1. GdNi2O4 (Fd-3m), (100) surface: r2SCAN E_surf 0.99 J m-2
2. GaIr2Mn4Os (001) surface (P4/mmm): r2SCAN E_surf 2.03 J m-2
3. CdTe (10-10) surface (R-3): r2SCAN+rVV10 E_surf 0.22 J m-2
4. B4N2O3 (100) surface (Fdd2): r2SCAN E_surf 3.10 J m-2